DFT results

According to transition-state theory on rev-vdW-DF2//r2SCAN+rVV10 (no better than guessing on published processes), the initial uptake of HfCl4 after the inhibitor butylphosphonic acid (100 Pa; a layer with a one-molecule gap in each cell wherever it stays) on bare TiN(100) vs. amorphous SiO₂ (4.1 OH nm⁻²) (P_prec = 10 Pa) (remark: this method missed its lab check on sticking probabilities; first steps on ideal surfaces, not a film's selectivity; one patch of a glass that a learned potential made; the slab has a lower form; this approach missed its lab check on selectivity; uptake on SiO2 may be too high; uptake on TiN(100) is rough) has a log10 of the uptake rate on TiN(100) over that on SiO2 (150 °C) of -23.5, a log10 of the uptake rate on TiN(100) over that on SiO2 (250 °C) of -20.0 and a log10 of the uptake rate on TiN(100) over that on SiO2 (350 °C) of -17.5.